Computed values

Within DD-PBE0 on HSE06 geometries, C on Ge's site next to interstitial H in diamond-cubic Ge in Fd-3m (at the measured lattice, charge 0, spin 1/2, about C3v symmetry, nucleus: Ge with 4 Ge at 2.43 to 2.45 Å, 3.78 Å from the atom with the most spin, mean of 3 alike) (remark: the isotropic part lacks core polarization) is found to have an a_iso(⁷³Ge) of -15.7 MHz and an anisotropic ⁷³Ge hyperfine coupling constant b (A∥ = a + 2b) of -1.63 MHz.